DFT results

According to WC, In2SiGeO7 (space group Imma, orthorhombic) (remark: doubtful: it includes the strain energy of another functional's geometry) has an enthalpy of mixing ΔH_mix from the Fd-3m end members In2Si2O7 and In2Ge2O7 of -1.588 meV per atom.